{"compound": "Ge₆As₅P", "system": "two-dimensional structure", "method": "r2SCAN", "remark": "doubtful: it includes the strain energy of another functional's geometry", "energy of mixing from GeP and GeAs as such sheets [meV/atom]": 1.55}